DFT results

crystal, space group, case, functional, remark, surface energy [J/m2]
Al3 Hf2 Ta2(11-20) surface, P6/mmm, -, r2SCAN, -, 2.15
Au3 In4 La1(100) surface, P4/mmm, -, PBEsol, -, 0.87
S2 Sb1(11-2) surface, C2/m, -, r2SCAN+rVV10, -, 0.40
Cu1 Si2 Y1(061) surface, Cmcm, -, r2SCAN, -, 1.06
N2 Sc1 Ta1(0001) surface, P63/mmc, -, r2SCAN, -, 3.19
Bi2 La4 Sn1(213) surface, I-42d, -, r2SCAN+rVV10, -, 0.98
Ag3 Sn1 Te3(001) surface, P21/c, -, r2SCAN+rVV10, perhaps lowered by a distortion, 0.28
In1 Na1 Te4 Zn2(110) surface, I-42m, -, r2SCAN+rVV10, -, 0.35
hexagonal FeGe, P6/mmm, (10-10) surface, r2SCAN, -, 1.28
C2 Gd2 Re1(011) surface, Pnma, -, r2SCAN+rVV10, -, 1.86
Cd1 Cu4 S8 Sn2 Zn1(112) surface, P-42m, -, r2SCAN, may be polar, 0.51
Na3GeTe3, P21/c, (11-1) surface, r2SCAN, -, 0.23
Ti4GaC3 MAX phase(10-12) surface, -, -, r2SCAN, -, 2.36
Ra1 S3 V1(111) surface, Cmc21, -, r2SCAN, may be polar, 0.43
Ag2 La1 Mg4(321) surface, I4/mmm, -, r2SCAN, -, 0.80
Zn4Se3S, R3m, (11-23) surface, r2SCAN, -, 0.59